Calculated properties

LDA run on CdI2-type hafnium diselenide, ε_biax = +1.5% in the (0001) plane finished: volume = 23.9 Å³/atom
GGA-PBE run on CaCdSn2 in P4/mmm, -1.2% biaxial strain in the (001) plane finished: volume = 25.9 Å³/atom